WC gives HT-clinoenstatite magnesium metasilicate (remark: doubtful: it includes the strain energy of another functional's geometry) an energy relative to the Pbcn structure of 2.78 meV/atom.